Formula, Symmetry, Theory, Result
triclinic C11H4F3NS, #2, r2SCAN+rVV10 shifted to the HSE06 gap, long-wavelength index of refraction 1.89; clamped-ion dielectric permittivity ε(∞) 3.58; optical constant n at 589 nm 1.97; Δn(λ → ∞) 0.628; 589 nm birefringence 0.734; Abbe no. 15
Sr3CoNb2O9, C2/m, r2SCAN+U shifted to the HSE06 gap, long-wavelength index of refraction 2.14; clamped-ion dielectric permittivity ε(∞) 4.58; optical constant n at 589 nm 2.21; Δn(λ → ∞) 0.020; 589 nm birefringence 0.020; Abbe no. 20
cubic KNa3Cd4F12, #204, r2SCAN shifted to the HSE06 gap, long-wavelength index of refraction 1.46; clamped-ion dielectric permittivity ε(∞) 2.15; optical constant n at 589 nm 1.47; Abbe no. 68; optical absorption edge at 1 μm⁻¹ (direct transitions only) 6.74 eV; calculated absorption edge offset above E_g 1.38 eV
TlMnSbS3, P21/m, r2SCAN+rVV10 shifted to the HSE06 gap, long-wavelength index of refraction 2.84; clamped-ion dielectric permittivity ε(∞) 8.04; optical constant n at 589 nm 3.31; Δn(λ → ∞) 0.430; 589 nm birefringence 0.524; optical absorption edge at 1 μm⁻¹ (direct transitions only) 2.13 eV
tetragonal MnAs2O4, #135, r2SCAN+U shifted to the HSE06 gap, long-wavelength index of refraction 1.93; clamped-ion dielectric permittivity ε(∞) 3.71; optical constant n at 589 nm 1.98; Δn(λ → ∞) 0.091; 589 nm birefringence 0.098; Abbe no. 26
orthorhombic LaI2Br, #63, r2SCAN+rVV10 shifted to the HSE06 gap, long-wavelength index of refraction 2.18; clamped-ion dielectric permittivity ε(∞) 4.75; optical constant n at 589 nm 2.28; Δn(λ → ∞) 0.136; 589 nm birefringence 0.169; Abbe no. 16
K3FeAs2O6, P-3m1, r2SCAN+U shifted to the HSE06 gap, long-wavelength index of refraction 1.95; clamped-ion dielectric permittivity ε(∞) 3.82; optical constant n at 589 nm 2.07; Δn(λ → ∞) 0.128; 589 nm birefringence 0.165; optical absorption edge at 1 μm⁻¹ (direct transitions only) 2.82 eV
Gd3GaO6, Cmc21, r2SCAN shifted to the HSE06 gap, long-wavelength index of refraction 1.96; clamped-ion dielectric permittivity ε(∞) 3.83; optical constant n at 589 nm 1.99; Δn(λ → ∞) 0.027; 589 nm birefringence 0.029; Abbe no. 44
triclinic Rb2SnTe2Se, #2, r2SCAN+rVV10 shifted to the HSE06 gap, long-wavelength index of refraction 2.22; clamped-ion dielectric permittivity ε(∞) 4.94; optical constant n at 589 nm 2.45; Δn(λ → ∞) 0.272; 589 nm birefringence 0.393; optical absorption edge at 1 μm⁻¹ (direct transitions only) 2.45 eV
weberite-type Ag2NiCrF7, -, r2SCAN+U shifted to the HSE06 gap, long-wavelength index of refraction 1.63; clamped-ion dielectric permittivity ε(∞) 2.67; optical constant n at 589 nm 1.65; Δn(λ → ∞) 0.018; 589 nm birefringence 0.019; Abbe no. 47
orthorhombic Cs2PdI2Cl2, #65, r2SCAN+rVV10 shifted to the HSE06 gap, long-wavelength index of refraction 1.92; clamped-ion dielectric permittivity ε(∞) 3.68; optical constant n at 589 nm 2.05; Δn(λ → ∞) 0.437; 589 nm birefringence 0.661; optical absorption edge at 1 μm⁻¹ (direct transitions only) 2.98 eV
triclinic ScAl2B28, #1, r2SCAN shifted to the HSE06 gap, long-wavelength index of refraction 3.67; clamped-ion dielectric permittivity ε(∞) 13.5; optical constant n at 589 nm 3.25; Δn(λ → ∞) 0.521; 589 nm birefringence 0.470; optical absorption edge at 1 μm⁻¹ (direct transitions only) 0.77 eV
orthorhombic YP3O9, #20, r2SCAN shifted to the HSE06 gap, long-wavelength index of refraction 1.62; clamped-ion dielectric permittivity ε(∞) 2.63; optical constant n at 589 nm 1.63; Δn(λ → ∞) 0.029; 589 nm birefringence 0.031; Abbe no. 77
orthorhombic SrBiSe3, #19, r2SCAN+rVV10 shifted to the HSE06 gap, long-wavelength index of refraction 3.47; clamped-ion dielectric permittivity ε(∞) 12.0; optical constant n at 589 nm 4.12; Δn(λ → ∞) 0.745; 589 nm birefringence 1.197; optical absorption edge at 1 μm⁻¹ (direct transitions only) 1.15 eV
orthorhombic CuPtPS2, #36, r2SCAN shifted to the HSE06 gap, long-wavelength index of refraction 3.88; clamped-ion dielectric permittivity ε(∞) 15.1; optical constant n at 589 nm 4.17; Δn(λ → ∞) 0.008; 589 nm birefringence 0.809; optical absorption edge at 1 μm⁻¹ (direct transitions only) 1.28 eV
rhombohedral Na4Ce3NdS8, #166, r2SCAN shifted to the HSE06 gap, long-wavelength index of refraction 2.07; clamped-ion dielectric permittivity ε(∞) 4.28; optical constant n at 589 nm 2.13; Δn(λ → ∞) 0.112; 589 nm birefringence 0.130; Abbe no. 21
monoclinic Li2Rh2GeO6, #12, r2SCAN shifted to the HSE06 gap, long-wavelength index of refraction 2.17; clamped-ion dielectric permittivity ε(∞) 4.71; optical constant n at 589 nm 2.24; Δn(λ → ∞) 0.301; 589 nm birefringence 0.339; Abbe no. 24
triclinic Hf2ON2, #1, r2SCAN shifted to the HSE06 gap, long-wavelength index of refraction 2.47; clamped-ion dielectric permittivity ε(∞) 6.12; optical constant n at 589 nm 2.57; Δn(λ → ∞) 0.032; 589 nm birefringence 0.039; Abbe no. 21
Ba2Cd2As2O, P63/mmc, r2SCAN+rVV10 shifted to the HSE06 gap, long-wavelength index of refraction 3.04; clamped-ion dielectric permittivity ε(∞) 9.21; optical constant n at 589 nm 3.45; Δn(λ → ∞) 0.544; 589 nm birefringence 0.709; optical absorption edge at 1 μm⁻¹ (direct transitions only) 1.05 eV
monoclinic Ag2CuRhF6, #14, r2SCAN shifted to the HSE06 gap, long-wavelength index of refraction 2.51; clamped-ion dielectric permittivity ε(∞) 6.31; optical constant n at 589 nm 4.83; Δn(λ → ∞) 0.013; 589 nm birefringence 0.071; optical absorption edge at 1 μm⁻¹ (direct transitions only) 1.96 eV
monoclinic K2IrBr2F4, #12, r2SCAN shifted to the HSE06 gap, long-wavelength index of refraction 1.71; clamped-ion dielectric permittivity ε(∞) 2.92; optical constant n at 589 nm 1.73; Δn(λ → ∞) 0.250; 589 nm birefringence 0.309; optical absorption edge at 1 μm⁻¹ (direct transitions only) 1.96 eV
monoclinic V3TeI4Cl3, #8, r2SCAN+U+rVV10 shifted to the HSE06 gap, long-wavelength index of refraction 2.65; clamped-ion dielectric permittivity ε(∞) 7.02; optical constant n at 589 nm 2.21; Δn(λ → ∞) 0.419; 589 nm birefringence 0.185; optical absorption edge at 1 μm⁻¹ (direct transitions only) 1.27 eV
Ba4Bi3F17, P1, r2SCAN shifted to the HSE06 gap, long-wavelength index of refraction 1.69; clamped-ion dielectric permittivity ε(∞) 2.84; optical constant n at 589 nm 1.70; Δn(λ → ∞) 0.004; 589 nm birefringence 0.004; Abbe no. 51
monoclinic Mg2ZrTiN4, #10, r2SCAN shifted to the HSE06 gap, long-wavelength index of refraction 2.87; clamped-ion dielectric permittivity ε(∞) 8.21; optical constant n at 589 nm 3.21; Δn(λ → ∞) 0.318; 589 nm birefringence 0.453; optical absorption edge at 1 μm⁻¹ (direct transitions only) 2.63 eV
monoclinic FrKSnO3, #15, r2SCAN shifted to the HSE06 gap, long-wavelength index of refraction 1.79; clamped-ion dielectric permittivity ε(∞) 3.22; optical constant n at 589 nm 1.83; Δn(λ → ∞) 0.053; 589 nm birefringence 0.059; Abbe no. 31
monoclinic Sr2CeNpN4, #10, r2SCAN shifted to the HSE06 gap, long-wavelength index of refraction 2.96; clamped-ion dielectric permittivity ε(∞) 8.77; optical constant n at 589 nm 2.49; Δn(λ → ∞) 0.362; 589 nm birefringence 0.673; optical absorption edge at 1 μm⁻¹ (direct transitions only) 0.97 eV
monoclinic Li6AtBr5, #12, r2SCAN shifted to the HSE06 gap, long-wavelength index of refraction 1.88; clamped-ion dielectric permittivity ε(∞) 3.55; optical constant n at 589 nm 1.93; Δn(λ → ∞) 0.002; 589 nm birefringence 0.002; Abbe no. 31
triclinic C15H13NO4, #2, r2SCAN+rVV10 shifted to the HSE06 gap, long-wavelength index of refraction 1.88; clamped-ion dielectric permittivity ε(∞) 3.54; optical constant n at 589 nm 1.97; Δn(λ → ∞) 0.404; 589 nm birefringence 0.518; Abbe no. 12
orthorhombic Rb2BeGeSe4, #70, r2SCAN+rVV10 shifted to the HSE06 gap, long-wavelength index of refraction 2.10; clamped-ion dielectric permittivity ε(∞) 4.39; optical constant n at 589 nm 2.19; Δn(λ → ∞) 0.149; 589 nm birefringence 0.170; Abbe no. 15
Zn5TeSe4, R3m, r2SCAN shifted to the HSE06 gap, long-wavelength index of refraction 2.54; clamped-ion dielectric permittivity ε(∞) 6.45; optical constant n at 589 nm 2.74; Δn(λ → ∞) 0.003; 589 nm birefringence 0.079; optical absorption edge at 1 μm⁻¹ (direct transitions only) 2.21 eV
tetragonal CsKBr2F2, #107, r2SCAN+rVV10 shifted to the HSE06 gap, long-wavelength index of refraction 1.75; clamped-ion dielectric permittivity ε(∞) 3.05; optical constant n at 589 nm 1.80; Δn(λ → ∞) 0.543; 589 nm birefringence 0.639; optical absorption edge at 1 μm⁻¹ (direct transitions only) 4.44 eV
hexagonal K3ErSi2O7, #193, r2SCAN shifted to the HSE06 gap, long-wavelength index of refraction 1.61; clamped-ion dielectric permittivity ε(∞) 2.59; optical constant n at 589 nm 1.62; Δn(λ → ∞) 0.000; 589 nm birefringence 0.001; Abbe no. 63